First-principles data

Compound; Space group; Method; Remark; Result; experimental value
PbScAlS4; P21; DFT-HSE06; -; "calculated least direct gap 3.26 eV; calculated band gap with spin-orbit coupling 2.60 eV"; -
Sc15CmO24; R-3; DFT-HSE06; -; calculated least direct gap 4.66 eV; -
Li2TiN2; Ibca; DFT-HSE06; -; calculated least direct gap 2.81 eV; -
RbSr2IO6; R-3; DFT-HSE06; -; "calculated least direct gap 4.92 eV; calculated band gap with spin-orbit coupling 4.56 eV"; -
Sn3GeSe4; Pmc21; DFT-HSE06; -; "calculated least direct gap 1.31 eV; calculated band gap with spin-orbit coupling 1.03 eV"; -
LaAgAlTaO6; P4/nmm; DFT-HSE06; -; calculated least direct gap 4.63 eV; -
Cu2ZnSiTe4; Pna21; DFT-HSE06; -; "calculated least direct gap 1.64 eV; calculated band gap with spin-orbit coupling 1.25 eV; density 5.62 g/cm³; energy above competing phases -12 meV/atom"; "Cu2ZnSiTe4 (tetragonal): density = 5.795 g/cm³ (from X-ray cell); Cu2ZnSiTe4 (tetragonal, I-42m): band gap = 1.47 eV"
CsRbTa4O10F2; I-4m2; DFT-HSE06; -; calculated least direct gap 5.45 eV; -
Mg2ZnO3; Pnma; HSEsol; -; "calculated least direct gap 4.48 eV; density 4.86 g/cm³; energy above competing phases 30 meV/atom"; -
β-Ba2TiO4; -; DFT-HSE06; -; "calculated least direct gap 5.86 eV; calculated band gap with spin-orbit coupling 5.73 eV"; -
NaBiNiTeO6; P21; r2SCANh; -; "calculated least direct gap 3.83 eV; density 7.23 g/cm³; energy above competing phases 45 meV/atom"; -
B2O3-I; -; PBE0; -; "calculated least direct gap 9.43 eV; density 2.43 g/cm³"; density = 2.56 g/cm³ (B2O3-I (hexagonal))
SrPmCdF7; P-1; DFT-HSE06; 4f levels left out; "calculated least direct gap 6.13 eV; calculated band gap with spin-orbit coupling 5.99 eV"; -
InAlP2; P-4m2; DFT-HSE06; -; "calculated least direct gap 2.48 eV; density 3.69 g/cm³; energy above competing phases 16 meV/atom"; Al0.5In0.5P (alloy, F-43m): smallest direct gap = 2.61 eV (film, 6e+17 carriers per cm³, p-type cladding layer in laser structure, photoreflectance)
Zn3Al5Re4O11N5; R3m; DFT-r2SCAN; -; calculated least direct gap 2.43 eV; -
LaCuOI2; P21/m; DFT-HSE06; -; "calculated least direct gap 3.32 eV; calculated band gap with spin-orbit coupling 3.15 eV"; -
CuGaHfS4; P4122; DFT-HSE06; -; "calculated least direct gap 1.39 eV; calculated band gap with spin-orbit coupling 1.37 eV"; -
Zr2GeSeS4; Pnma; DFT-HSE06; -; "calculated least direct gap 1.02 eV; calculated band gap with spin-orbit coupling 0.89 eV"; -
Cu2GaBS4; I-4; r2SCANh; -; "calculated least direct gap 2.91 eV; calculated band gap with spin-orbit coupling 2.91 eV; density 4.29 g/cm³; energy above competing phases 9 meV/atom"; -
TlO(OH); Cmc21; DFT-HSE06; -; calculated least direct gap 1.84 eV; -
SrCa3P2I2; R-3m; DFT-HSE06; -; calculated least direct gap 2.39 eV; -
MgBe2F6; C2; DFT-HSE06; -; "calculated least direct gap 9.68 eV; density 2.08 g/cm³; energy above competing phases 39 meV/atom"; -
RbAl6Si2F27; P-6m2; DFT-HSE06; -; calculated least direct gap 9.35 eV; -
RhTaO4; I41md; DFT-HSE06; -; "calculated least direct gap 2.76 eV; calculated band gap with spin-orbit coupling 2.73 eV"; -
KY2CuTeSe3; Cmcm; DFT-HSE06; -; "calculated least direct gap 2.20 eV; calculated band gap with spin-orbit coupling 1.65 eV"; -
Hf7SnO15; P21; DFT-HSE06; -; calculated least direct gap 2.68 eV; -
BaHfGe2O7; P21/c; DFT-HSE06; -; calculated least direct gap 5.82 eV; -
MgB2C2; P-31m; DFT-PBEsol; -; calculated least direct gap 0.97 eV; -
Sr3SnO; R-3m; DFT-HSE06; -; "calculated least direct gap 0.97 eV; calculated band gap with spin-orbit coupling 0.86 eV"; -
Bi3AsTe6; R3m; HSE06+D3; -; "calculated least direct gap 0.45 eV; calculated band gap with spin-orbit coupling 0.00 eV; density 7.95 g/cm³; energy above competing phases 19 meV/atom"; -
GaAlS3; Pnma; DFT-HSE06; -; calculated least direct gap 3.83 eV; -
Ag2CdGeTe2Se2; C2; DFT-HSE06; -; calculated least direct gap 0.79 eV; -